Simulation summary

| Compound | Symmetry | Functional | Theoretical electronic band gap [eV] | observed |
|---|---|---|---|---|
| dehydrated natrolite (Na2Al2Si3O10) | C2, #5 | GW (G₀W₀@r2SCAN) | 8.27 | - |
| Cs2PdAs2 | Cmcm, #63 | r2SCANh | 1.54 | - |
| MgIn2N2 | P63/mmc, #194 | HSE06 hybrid DFT | 1.14 | - |
| chalcopyrite zinc silicon arsenide | - | r2SCANh | 1.86 | band gap = 1.7 eV (chalcopyrite, 298 K) |